Compound	Space group	Theory	Result
NaGaTe2 (sodium gallium telluride)	No. 140	r2SCAN	V/N 29.1 Å³/atom
K2PtP2 (potassium platinum phosphide)	No. 63	r2SCAN	ρ 4.30 g/cc; signed distance to the hull of all other phases (positive above) 247 meV/atom; cohesive energy of the solid 3.26 eV per atom; density of states at the Fermi energy 0.30 per eV per atom
RhPd8As (rhodium palladium arsenide)	No. 12	PBE	V/N 15.3 Å³/atom
Li3NiCo4O8 (lithium nickel cobalt oxide)	No. 166	r2SCAN	calculated band gap E_g 1.17 eV
LaZn3N3	P63/m	HSE06	calculated band gap E_g 1.73 eV
SrHf(BO3)2	R-3	r2SCAN	E_f -3.20 eV per atom
Sr2LuPaO6 (strontium lutetium protactinium oxide)	No. 14	r2SCAN	E_f -3.58 eV per atom
LiNi2NbO6 (lithium nickel niobium oxide)	No. 146	r2SCAN	magnetic moment 0.20 μB per atom
MoAlSCl4	No. 85	r²SCAN+U+rVV10	ρ 3.16 g/cc; signed distance to the hull of all other phases (positive above) 277 meV/atom
ScInSe2 (scandium indium selenide)	No. 166	HSE06	calculated minimum direct band gap 1.52 eV
RbMn4S4Cl	Cmmm	PBE	ρ 2.91 g/cc; signed distance to the hull of all other phases (positive above) 55 meV/atom; cohesive energy of the solid 3.84 eV per atom
AgSnF8 (silver tin fluoride)	No. 5	r2SCAN	V/N 13.4 Å³/atom